Calculated properties

Within r2SCAN + Kubo-Greenwood on PBEsol geometries, randomly placed Sn atoms on Al sites in NiAl [Pm-3m] (6.1 per 100 lattice sites, or 12% of the Al sites, atoms at rest, averaged over directions) is found to have a residual resistivity ρ0 of 4.5 μΩ·cm and a ρ_res/c (c = defect concentration) of 0.73 μΩ cm per % of sites.

Within r2SCAN+rVV10, F/1T-SnS₂ monolayer (single adatom) is found to have a nearest S neighbor distance in the transition-state geometry of the most favorable hop of 2.25 Å, an adatom height at the transition state of the easiest hop, relative to the clean surface's outermost atom of 1.12 Å, a net atomic charge from Bader analysis at the saddle of the easiest hop of -0.51 e and an abs(ms) of the adatom from Hirshfeld partitioning, saddle point of the lowest-barrier hop of 0.36 μ_B.

A vacancy–B defect pair (V_Nb–Bᵢ) in hexagonal Nb1 Si2 [#180] (in a hole beside the vacant site) was studied in RPBE + defect scattering theory (remark: not checked against measurements), where its Tr(Δρ0)/(3c) (c → 0) equals 78.7 μΩ cm per at.%.

Within r2SCAN meta-GGA, an In atom (bonded to 4 O; 3.47 Å from the defect) at interstitial H (charge -1; as H on metal; nearest metals In at 1.8 Å, In at 1.8 Å, In at 3.2 Å, In at 3.5 Å and In at 3.6 Å) in amorphous InZnO_x (In/Zn = 2/1) (remark: such values missed their lab check, which had only other elements; a learned potential made the glass; usually not the lowest form at this charge; includes a lasting rearrangement of the glass) is found to have a C_Q (e²qQ/h) of ¹¹⁵In of 237 MHz and an EFG tensor asymmetry of 0.62.

Within r2SCAN meta-GGA, a P–Be defect pair (P_Si–Be_Si) in 4H-SiC (most stable configuration of each charge state) (remark: not checked against measurements) is found to have an algebraically smallest eigenvalue of Pij, the elastic dipole tensor, in the 0 charge state (positive if the crystal expands) of -6.9 eV, an intermediate principal elastic dipole component, charge 0 (sign convention: positive = expansive) of -3.5 eV and a highest principal component of the elastic dipole tensor, P_max (charge state 0, positive for expansion of the host) of -2.6 eV.

An O atom (bonded to 2 In and 2 Ga; 3.51 Å from the defect) at an O vacancy with two H 2.1 and 4.1 Å away (charge +2; as one H on metal and a hydroxyl; the missing O was bonded to 1 In and 2 Ga; the metals nearest to the vacant site are Ga at 2.4 Å, In at 2.5 Å, Ga at 2.6 Å, In at 3.2 Å and In at 3.3 Å) in amorphous In-Ga-Zn oxide (In:Ga:Zn = 3:2:1) was studied in r2SCAN meta-GGA (remark: not checked against measurements; a learned potential made the glass; without the cell's charged background, about 0.2 eV higher per unit of positive charge; with the core hole its sign may differ), where its ΔEB(O 1s, initial state) with respect to the pristine-film O average equals 0.11 eV and its initial-state ΔBE(O 1s) vs. the same atom without the defect equals 0.26 eV.

Within r2SCAN meta-GGA, a H–H defect pair (Hᵢ–Hᵢ) in wurtzite BeO [#186] (charge 0, C3v symmetry, local vibrational mode: the 2nd highest of 3, mainly a rattling of the whole H2 molecule, 2-fold degenerate) is found to have a mode kinetic energy fraction on one of the two defect H atoms of 0.79 and a modal KE fraction on the other defect H of 0.13.

Within rev-vdW-DF2, Rh(MeCp)(chd) adsorbed on Rh(211) precovered with 1.7 (MeCp) per nm² (1.78 nm² cell, chd: 1,3-cyclohexadiene) (remark: an adsorbed state may be short-lived; the layer has a lower arrangement that the search missed) is found to have a net QTAIM charge on the adsorbate of 0.02 e, an adsorption-induced work function change of -0.45 eV and a harmonic ν_max of the adsorbate of 3113 cm-1.

Within DD-PBE0 on HSE06 geometries, a Sr–C defect pair (Sr_Hf–C_O) in ordered Hf₀.₅Zr₀.₅O₂ [#7] (polar orthorhombic phase, Hf and Zr in alternate (001) planes, charge +1, spin 1/2, on the O site with 2 Hf and 2 Zr at a mean 2.19 Å, about C1 symmetry, nucleus: O with 1 Hf at 2.06 Å, 2 Zr at 2.11 to 2.26 Å and 1 Sr at 2.45 Å, 2.78 Å from the atom with the most spin) (remark: this charge is never the stable one; the sign means little, as η is near 1) is found to have an electric quadrupole interaction constant eQV_zz/h of O-17 of 1.55 MHz.

Within B2GP-PLYP-D3(BJ)//ωB97X-D3(BJ), the gas-phase dissociative ionization e⁻ + Al(OH)(Me-amd)2 → Al(Me-amd)2⁺ + OH + 2 e⁻ (Me-amd: N,N'-dimethylacetamidinato) (remark: not checked against measurements) is found to have a thermodynamic threshold (T = 0 K) of 9.19 eV.

Within HSE06 ΔSCF on r2SCAN geometries, a metal with a share of the trapped electrons at interstitial H (charge -1; with two electrons trapped on metals) in amorphous In-Ga-Zn oxide (In:Ga:Zn = 4:2:3) (remark: not checked against measurements; a learned potential made the glass; most sites may ionize in a larger cell; some sites include a lasting rearrangement of the glass; most sites are probably less stable than at charge +1) is found to have a 1-standard-deviation spread of the In 3d XPS chemical shift over the 30 sites at which that atom is indium of 0.32 eV.

An Os dopant on a N site (Os_N) in trigonal N1 V2 [#162] (most favorable crystallographically distinct site) was studied in PBEsol on r2SCAN geometries (remark: not checked against measurements), where its Os impurity formation energy, referenced to bulk Os and N₂ equals 7.53 eV.

O on Sb's site at the Sb core of the 30° Shockley partial in AlSb [F-43m] (Burgers vector 1/6⟨112⟩, line along ⟨110⟩, glide plane (111), core structure: glide set, with its core atoms paired along the line, one defect per 17.5 Å of line) was studied in r2SCAN meta-GGA, where its nearest-neighbor distance of O at the dislocation core, charge state -1 equals 1.88 Å, its Löwdin atomic charge of O at the dislocation core (defect charge state -1) equals -0.81 e, its distance r from the core center, most stable site, charge state -1 equals 1.3 Å and its excess Voronoi volume of its most stable site in the clean dislocation core, for charge state -1 equals 7.6 %.

An interstitial K atom (Kᵢ) in cubic Dy₂O₃ was studied in HSE06 hybrid DFT (remark: a lower state may be missing; the carriers may be the host's own; this method missed its lab check on levels), where its ZPL (h⁺ capture at q = 0) equals 4.71 eV, its reorganization energy for hole capture by the q = 0 defect equals 1.11 eV, its average phonon energy for hole capture in charge state 0 equals 47 meV, its lower-bound Huang-Rhys factor for capture of a hole by the defect with charge 0 equals 23.6, its classical hole capture barrier (q = 0) equals 2.91 eV and its luminescence band maximum for radiative capture of a hole by the defect with charge 0 equals 3.60 eV.

An Au dopant on a Si site (Au_Si) in zinc-blende Ge₀.₅Si₀.₅ (ordered cell, defect charge +1) was studied in PBEsol (partly with r2SCAN force constants) + T-matrix (remark: not checked against measurements; rough, as its electronic state depends on the k-points; the real, disordered material conducts heat much less well; the force constants are rough), where its first (lowest) phonon-scattering resonance frequency, from phase shifts, whether sharp or broad equals 1.0 THz.

a single silicon atom on the (110) face of copper was studied in transition-state theory on PBEsol with r2SCAN+rVV10's prefactor (remark: the same calculation in r2SCAN+rVV10 missed its lab check on barriers), where its hopping rate per path in the easiest direction at 25 °C equals 1.1e+07 s⁻¹, its hopping rate per path in the easiest direction at 100 °C equals 1.4e+08 s⁻¹, its hopping rate per path in the easiest direction at 250 °C equals 2.7e+09 s⁻¹ and its hopping rate per path in the easiest direction at 400 °C equals 1.4e+10 s⁻¹.

Within r2SCAN+rVV10 on rev-vdW-DF2 geometries, an ordered monolayer of the amine C18H39N (R-NH2 → RNH2*, R = octadecyl) on uncovered (110) surface of SnO₂ with the rutile structure (remark: this kind of calculation missed its lab check; sensitive to the slab's thickness; at one density or more, not every molecule is bonded to the surface) is found to have a grafting density giving the lowest per-molecule energy (of 2.33, 3.11 and 4.66) of 2.33 molecules/nm².

Within rev-vdW-DF2//r2SCAN+rVV10, the reaction O-Pd(acac)* + HCOOH → O-Pd(O2CH)* + Hacac (co-reactant's ligand exchange; following O-H* + Pd(acac)2 → O-Pd(acac)* + Hacac; the grafted Pd is bonded to one O and one OH of the surface) on α-cristobalite SiO2(101) with 4.9 single silanols per nm² (1.63 nm² cell) (remark: r2SCAN+rVV10 missed its lab check on barriers; other bonds change too) is found to have an overall activation energy (maximum energy increase from any state to any later state, including desorption) of 1.89 eV.

Si-site P-doped Si₃Ge (P-4m2, P/(P+Si) = 0.521%, N_P = 1.9×10²⁰ cm⁻³) (ordered alloy, periodic array of neutral dopants, site beside 4 Si, at the undoped r2SCAN lattice, site symmetry -42m) was studied in r2SCAN meta-GGA (remark: the same calculation in HSE06 missed its lab check; another form is close in energy, and other methods may prefer it), where its optical effective mass change with SOC relative to the value without SOC (undoped host, rigid bands, equal electron count) equals 0.0 %.

The recoil ejection of W from the surface of bare WC(0001), ending in W (kick along the outward normal to the W atom, which has 3 W-C bonds to the surface and is outermost, 0.88 nm² cell at 0 K, one trajectory after a recoil of 13.21 eV) was studied in r2SCAN molecular dynamics, where its maximum force opposing ejection of the W atom equals 8.16 eV/Å, its vertical distance risen by W at the point of strongest force equals 0.72 Å, its off-normal flight angle at the point of W escape equals 2 degrees, its surface-parallel component of the W kinetic energy at escape equals 0.00 eV, its E_kin of the slab at the instant the ejected W clears the surface equals 0.63 eV and its largest displacement of any substrate atom when the tungsten atom breaks free of the surface equals 0.18 Å.

Within CCSD(T) with measured sublimation enthalpies and rev-vdW-DF2's formation energy of the solid, the TiF₄/SiHCl₃ process 10 TiF₄ (gas) + 12 SiHCl₃ (gas) -> TiSi₂ (solid) + 9 TiCl₄ (gas) + 10 SiF₄ (gas) + 6 H₂ (gas) is found to have a ΔrH(298 K) of -15.67 eV.

An O atom (bonded to 3 Ga; 2.65 Å from the defect) (the lower in shift of 2 such) at an O vacancy holding one H (charge +1; as H on metal; the missing O was bonded to 3 Ga; nearest metals Ga at 1.9 Å, Ga at 1.9 Å, Ga at 2.2 Å, Ga at 3.2 Å and Ga at 3.4 Å) in amorphous-phase Ga₂O₃ was studied in r2SCAN meta-GGA (remark: not checked against measurements; a learned potential made the glass; without the cell's charged background, about 0.2 eV higher per unit of positive charge; with the core hole its sign may differ), where its ΔEB(O 1s, initial state) with respect to the pristine-film O average equals -0.29 eV and its initial-state ΔBE(O 1s) vs. the same atom without the defect equals 0.14 eV.

An O atom (bonded to 3 In and 1 Zn; 3.76 Å from the defect) at interstitial H (charge -1; as H on metal; nearest metals Zn at 1.9 Å, Ga at 2.0 Å, In at 2.1 Å, In at 3.1 Å and In at 3.1 Å) in amorphous In-Ga-Zn-O (In:Ga:Zn = 10:1:1) was studied in LAK on r2SCAN geometries (remark: such values missed their lab check; a learned potential made the glass; usually not the lowest form at this charge), where its ¹⁷O quadrupolar coupling constant C_Q equals -1.70 MHz.

a shorted capacitor of wurtzite Zn0.67Mg0.33O (0001) between Ir-ended IrAl(001) electrodes (8 cation planes thick, ordered alloy with zigzag chains of the rarer cation, CsCl-type IrAl strained to fit the film, abrupt single-domain model) was studied in r2SCAN+rVV10 (remark: this method missed its lab check; the electrode is strained by up to 6.2%; a band edge is near the Fermi level in r2SCAN+rVV10, so carriers may spill into the film; includes any change in the interface's bonding), where its n-type SBH difference between polarization states (away from minus toward the electrode) equals -0.76 eV and its effective screening length λ_eff equals -0.039 Å.

A primary knock-on selenium atom in Se2 W1 (2H stacking, CN = 3 (W), N = 150 atoms, T = 0 K, lattice from r2SCAN+rVV10, recoil tilted ~3° from [101̄0], 65° from the vector to a bonded atom, impact parameter b = 1.5 Å for the W 3.9 Å downrange, E_PKA = 51.4 eV, single run) was studied in r2SCAN molecular dynamics, where its kinetic energy of the primary knock-on atom at 6.06 fs equals 49.22 eV, its kinetic energy of the primary knock-on atom at 8.12 fs equals 47.77 eV, its kinetic energy of the primary knock-on atom at 12.34 fs equals 44.00 eV, its kinetic energy of the primary knock-on atom at 19.1 fs equals 35.40 eV, its kinetic energy of the primary knock-on atom at 27.01 fs equals 23.42 eV and its kinetic energy of the primary knock-on atom at 41.42 fs equals 18.92 eV.

a near-interface oxygen interstitial in SiO₂/4H-SiC(112̄0) (1.7 Å into the 4H-SiC from interface 2, bonded to 3 Si at charge +2, bonded to 1 C + 1 Si at charge -2) was studied in TASK (remark: one site in one model; a metastable level in HSE06; includes a wider rearrangement of the stack; the same calculation in HSE06 missed its lab check), where its defect level (0/-1) above EV of 4H-SiC equals 2.63 eV and its defect level (-1/-2) above EV of 4H-SiC equals 2.64 eV.

Within HSE06 hybrid DFT, V_O+NH near the interface of amorphous SiO₂ on amorphous InGaZnO₄ (0.3 Å into the a-SiO₂ from interface 1) (remark: one site in one model; the passivant doesn't stay bonded at the defect) is found to have a net magnetic moment (spin only) in charge state +5 of 1 μ_B and a Hirshfeld spin on the main spin-bearing atom, N, q = +5 of 0.42 μ_B.

Within HISS, an O vacancy near the interface in Hf₀.₅Zr₀.₅O₂/SiO₂/Si(001) (2.7 Å into the amorphous Hf0.5Zr0.5O2 from interface 2, the first interface of SiO2 with Hf0.5Zr0.5O2, at a site bonded to 1 Hf + 2 Zr) (remark: one site in one model; a metastable level in HSE06; includes a wider rearrangement of the stack; not converged with the cell's size; a lower structure may be missing; the same calculation in HSE06 missed its lab check) is found to have a +2/+1 trap level above the silicon valence band edge of 1.06 eV.

Within LAK, V_O in an Mo(110)/m-HfO₂(010)/Mo(110) stack (in m-HfO₂, 6.6 Å from the outermost atomic plane of the electrode at interface 2, coordinated by 4 Hf, 9.4×10¹³ cm⁻²) (remark: one site in one model; only metastable here) is found to have a defect charge state q at the Fermi level of the electrode of 0.00 e and a number of electrons donated to the metal gate by the defect, Bader partitioning of 0.02.

Within DD-PBE0 on HSE06 geometries, a substitutional Hg impurity (Hg_Ge) in diamond-cubic Ge (at the measured lattice, charge 0, spin 1, about C3v symmetry, nucleus: Ge with 4 Ge at 2.44 to 2.45 Å, 6.24 Å from the atom with the most spin, mean of 3 alike) (remark: the ground state is unsure; probably depends on the cell's size; sensitive to the k-mesh; the isotropic part lacks core polarization) is found to have an isotropic ⁷³Ge hyperfine constant of -1.18 MHz and a uniaxial part (A∥ − A_iso)/2 of the Ge-73 hyperfine tensor of -0.62 MHz.

V_O near the interface of an amorphous Al₂O₃ layer on bixbyite In₂O₃(001) (a-Al₂O₃ side, 3.1 Å from interface 2, site with 3 Al nearest neighbors) was studied in TASK (remark: one site in one model; a metastable level in HSE06; the same calculation in HSE06 missed its lab check), where its +1/0 transition level above the VBM of bixbyite In₂O₃ equals 2.66 eV.

the reactant complex of the gas-phase protolysis Cu(dmap)2 + CH3OH → Cu(CH3O)(dmap) + Hdmap (doublet; Hdmap: 1-dimethylamino-2-propanol, dmap: 1-dimethylamino-2-propoxide) was studied in ωB97X-D3(BJ), where its H–O separation for the bond created by the reaction equals 1.71 Å and its H–O Mayer BO (bond made in the reaction) equals 0.12.